Computed values

When SnSi₅N₈ [Pm] (under +2.25% shear between [010] and [001]) is calculated with GW (G0W0 from r²SCAN), the E_onset (α = 10 μm⁻¹) is 6.143 eV, the reflectivity at 589 nm is 10.70 %, the n(589 nm) is 1.972, the imaginary part of the refractive index at 589 nm is 0.000, the n(193 nm) is 2.366 and the imaginary part of the refractive index at 193 nm is 0.207.